Calculated properties

Q: What does PET-OMat-S (machine-learned potential) give for C2 N2 Ta1 Ti3 in P-6m2?
A: The formation energy is -1.13 eV per atom.

Task: estimate the hybrid DFT (HSE06) result for Ag1 Cu5 in P-62m.
Answer: formation energy 0.06 eV per atom

Task: estimate the PET-MAD-S 1.6 (machine-learned potential) result for Cl4 Fr2 Ge1 in I4/mmm.
Answer: formation energy -1.72 eV per atom

Task: estimate the r2SCAN+D4 result for ordered Ba₀.₈Sr₀.₂Te in R-3m (remark: doubtful: it includes the strain energy of another functional's geometry).
Answer: formation energy -2.10 eV per atom